First-principles data

formula & space group & system & functional & result \\
\hline
tetragonal VAu & P4/nmm, tetragonal & neutral Au vacancy (Vac_Au), 32-atom cell & HSE06 & density of electronic states g(E) within roughly 0.4 eV on either side of the Fermi level 0.666 states/eV per atom \\
orthorhombic MnPt2Ni5 & Pmmm, orthorhombic & - & r2SCAN-L & density of electronic states g(E) within roughly 0.4 eV on either side of the Fermi level 1.169 states/eV per atom; spin polarisation in the vicinity of the Fermi level -34.23 %; maximum atom-resolved spin moment 3.461 μ_B \\
monoclinic Y3GeTe2 & C2/m, monoclinic & Lu-on-Y substitution (Lu_Y) (site 2 of 2), 1 in 18 & rev-vdW-DF2 & density of electronic states g(E) within roughly 0.4 eV on either side of the Fermi level 0.332 states/eV per atom \\
CrB-type tantalum monoboride & - & Nb-on-Ta substitution (Nb_Ta), 1 in 14 & BLYP & density of electronic states g(E) within roughly 0.4 eV on either side of the Fermi level 0.217 states/eV per atom \\
CoCu6 & R-3 & - & HSE12s & density of electronic states g(E) within roughly 0.4 eV on either side of the Fermi level 0.236 states/eV per atom; spin polarisation in the vicinity of the Fermi level -4.77 %; maximum atom-resolved spin moment 2.034 μ_B \\
rhombohedral Nb3MoS7Se & R3m, rhombohedral & - & optB88-vdW & density of electronic states g(E) within roughly 0.4 eV on either side of the Fermi level 0.563 states/eV per atom \\
Y2MnPt3Al4 & P-4m2 & neutral Pt vacancy (5-fold site), 30-atom cell & vdW-DF2 & density of electronic states g(E) within roughly 0.4 eV on either side of the Fermi level 0.663 states/eV per atom; spin polarisation in the vicinity of the Fermi level -12.09 %; net magnetic moment of the simulation cell (spin only) 7.414 μ_B; maximum atom-resolved spin moment 2.706 μ_B \\
rhombohedral Zr3V2C5 & R-3m, rhombohedral & neutral Zr vacancy (Vac_Zr) (site 1 of 2), 40-atom cell & WC & density of electronic states g(E) within roughly 0.4 eV on either side of the Fermi level 0.397 states/eV per atom \\
trigonal Ta2MoAl8Ni & P3m1, trigonal & - & LDA & density of electronic states g(E) within roughly 0.4 eV on either side of the Fermi level 0.338 states/eV per atom \\
rhombohedral Ba6Pt2PdAu & R3, rhombohedral & neutral Pd interstitial (Pd_i), 30-atom cell & PBEsol & density of electronic states g(E) within roughly 0.4 eV on either side of the Fermi level 0.553 states/eV per atom \\
rhombohedral Ni2AgSn4 & R-3m, rhombohedral & Pt-on-Ni substitution (Pt_Ni), 1 in 8 & HISS & density of electronic states g(E) within roughly 0.4 eV on either side of the Fermi level 0.262 states/eV per atom \\
tetragonal ZrPd5Ga & P4/mmm, tetragonal & - & optPBE-vdW & density of electronic states g(E) within roughly 0.4 eV on either side of the Fermi level 0.204 states/eV per atom \\
orthorhombic ordered Hf0.6Ti0.4C & Immm, orthorhombic & - & r2SCAN+SOC & density of electronic states g(E) within roughly 0.4 eV on either side of the Fermi level 0.132 states/eV per atom \\
Ta2WMoS8 & Imm2 & P substituting for S (site 3 of 4), 1 in 16 & rVV10 & density of electronic states g(E) within roughly 0.4 eV on either side of the Fermi level 0.356 states/eV per atom \\
monoclinic Hf4Nb2C3N3 & P2/m, monoclinic & - & HSE06 & density of electronic states g(E) within roughly 0.4 eV on either side of the Fermi level 0.228 states/eV per atom \\
hexagonal Zr5Pb3 & P6_3/mcm, hexagonal & - & SG4 & density of electronic states g(E) within roughly 0.4 eV on either side of the Fermi level 0.727 states/eV per atom \\
tetragonal TaNb2Si2 & P4/mbm, tetragonal & neutral Ta vacancy (V_Ta), 30-atom cell & r2SCAN & density of electronic states g(E) within roughly 0.4 eV on either side of the Fermi level 0.411 states/eV per atom \\
orthorhombic SnGe5 & C222_1, orthorhombic & - & r2SCAN+SOC & density of electronic states g(E) within roughly 0.4 eV on either side of the Fermi level 0.032 states/eV per atom \\
monoclinic AuCu3Al2 & C2/c, monoclinic & Hg-on-Au substitution (Hg_Au), 1 in 8 & GAM & density of electronic states g(E) within roughly 0.4 eV on either side of the Fermi level 0.238 states/eV per atom \\
hexagonal LuCuSi & P6_3/mmc, hexagonal & Ca-on-Lu substitution (Ca_Lu), 1 in 8 & PBEsol & density of electronic states g(E) within roughly 0.4 eV on either side of the Fermi level 0.362 states/eV per atom \\
hexagonal Ta4GaGeC2 & P-6m2, hexagonal & Zr-on-Ta substitution (Zr_Ta) (site 2 of 2), 1 in 16 & r2SCAN+rVV10 & density of electronic states g(E) within roughly 0.4 eV on either side of the Fermi level 0.384 states/eV per atom \\
In6Se3S5 & R3m & P substituting for S (site 1 of 3), 1 in 10 & r2SCAN+D4+SOC & density of electronic states g(E) within roughly 0.4 eV on either side of the Fermi level 0.153 states/eV per atom \\
hexagonal ZrNi6Si4 & P-6m2, hexagonal & - & r2SCAN & density of electronic states g(E) within roughly 0.4 eV on either side of the Fermi level 0.480 states/eV per atom \\
hexagonal tantalum(IV) selenide & P-6m2, hexagonal & - & HSE06+D3(BJ) & density of electronic states g(E) within roughly 0.4 eV on either side of the Fermi level 0.547 states/eV per atom \\